Simulation summary

We ran r2SCAN+rVV10 on MeNCH2 adsorbed on α-cristobalite SiO2(101) with 4.9 single silanols per nm² (coverage 0.61 per nm², intact) (remark: this method missed its lab check) and found that its adsorption energy (negative if bound) is -0.77 eV.
When MoOCl4 adsorbed on amorphous Al2O3 with 7.2 OH per nm² (coverage 0.90 per nm², intact) is calculated with r2SCAN+rVV10 (remark: not checked against measurements; one small patch, and a learned potential made the glass; the surface is metastable, as it has a lower form), the adsorption energy (negative if bound) is -1.60 eV.
When SiH2(NEt2)2 adsorbed on bare monoclinic ZrO2(-111) (adsorbed as the whole molecule, 0.75 per square nanometre) is calculated with HSE06-D3//r2SCAN+rVV10 (remark: not checked against measurements), the adsorption energy (negative if bound) is -2.42 eV.
We ran RPBE//rev-vdW-DF2 on CH<sub>3</sub>I on Si-terminated C54-TiSi<sub>2</sub>(111) (remark: the same calculation in rev-vdW-DF2 missed its lab check) and found that its adsorption energy (negative if bound) is 0.08 eV and its formation energy (against CH4(g), HI(g) and H2(g)) is 0.82 eV.
When C<sub>2</sub>H<sub>4</sub>* on CH-precovered Ru(0001), 9.8 CH nm⁻² (slab area 1.02 × 10⁻¹⁴ cm² per cell) is calculated with optB88-vdW//rev-vdW-DF2 (remark: the same calculation in rev-vdW-DF2 missed its lab check on clean surfaces), the adsorption energy (negative if bound) is -0.95 eV and the change in adsorption energy from the clean surface (positive if weaker) is 0.33 eV.
We ran r2SCAN+rVV10 on SiF<sub>4</sub> on Si(100)-(2×1) with each dimer atom capped by a single H (adsorbed as the whole molecule, 0.85 per square nanometre) (remark: not checked against measurements) and found that its adsorption energy (negative if bound) is -0.25 eV.
When tBuCOOH adsorbed on Mo(110), with half a layer of O in threefold hollows (2×1) (adsorbed as the whole molecule, 0.89 per square nanometre) is calculated with rev-vdW-DF2 (remark: not checked against measurements), the adsorption energy (negative if bound) is -1.41 eV.
When AlHMe2 adsorbed on β-Si3N4(0001) with 6.0 NH2 and 6.0 NH per nm² (adsorbed as the whole molecule, 0.67 per square nanometre) is calculated with ωB97M-V//r2SCAN+rVV10 (remark: not checked against measurements; counts from the monomer, though the vapour can be largely dimers), the adsorption energy (negative if bound) is -1.60 eV.
We ran r2SCAN+rVV10//rev-vdW-DF2 on CH<sub>3</sub>Cl adspecies on the Si termination of tetragonal MoSi<sub>2</sub>(112) (remark: the same calculation in rev-vdW-DF2 missed its lab check) and found that its adsorption energy (negative if bound) is -0.40 eV and its formation energy (against CH4(g), HCl(g) and H2(g)) is 0.54 eV.
We ran rev-vdW-DF2 on HfCp(NMe2)3 adsorbed on Ir(111), with a quarter layer of O in fcc hollows (2×2) (adsorbed as the whole molecule, 0.98 per square nanometre) (remark: not checked against measurements) and found that its adsorption energy (negative if bound) is -1.94 eV.
We ran rev-vdW-DF2//r2SCAN+rVV10 on hexafluoroacetylacetone (enol) adsorbed on hydroxylated monoclinic HfO2(-111), with 2.3 terminal OH and 2.3 bridging OH per nm² (adsorbed as the whole molecule, 0.76 per square nanometre) (remark: not checked against measurements; at best metastable, as a reacted form is lower in r2SCAN+rVV10; a bond of the surface opens) and found that its adsorption energy (negative if bound) is -1.26 eV.
We ran rev-vdW-DF2//r2SCAN+rVV10 on AlMe3 adsorbed on bare anatase TiO2(101) (adsorbed as the whole molecule, 0.86 per square nanometre) (remark: not checked against measurements; counts from the monomer, though the vapour can be largely dimers) and found that its adsorption energy (negative if bound) is -1.37 eV.